formula; symmetry; case; theory; result
NaVSi2O6(100) surface; C2/c; terminated by half a plane of NaV over O; r2SCAN+U; "outer atoms move out from slab middle (Na) -0.09 Å; outer atoms move out from slab middle (V) -1.13 Å"
Zr8O3N(110) surface; C2/m; terminated by half a plane of O over 2 Zr; r2SCAN meta-GGA; outer atoms move out from slab middle (O) -0.28 Å
UCu2Si2(101) surface; I4/mmm; terminated by half a plane of U over Cu; r2SCAN meta-GGA; outer atoms move out from slab middle (U) -0.21 Å
VCo2Ni(10-11) surface; R-3m; terminated by half a plane of Ni over 2 Co; r2SCAN meta-GGA; outer atoms move out from slab middle (Ni) -0.10 Å
Li3Sr2NbN4; Pnnm; (011) surface, ending in Li over Li and N; r2SCAN meta-GGA; outer atoms move out from slab middle (Li) -0.19 Å
Y5ScIn6(001) surface; Immm; terminated by Y over YIn2; r2SCAN meta-GGA; outer atoms move out from slab middle (Y) 0.05 Å
Sc4GeS2(001) surface; Cmcm; terminated by half a plane of ScGe over Sc; r2SCAN meta-GGA; "outer atoms move out from slab middle (Sc) -0.04 Å; outer atoms move out from slab middle (Ge) -0.44 Å"
rock-salt lanthanum mononitride(100) surface; Fm-3m; terminated by LaN over LaN; r2SCAN meta-GGA; "outer atoms move out from slab middle (La) -0.07 Å; outer atoms move out from slab middle (N) -0.23 Å"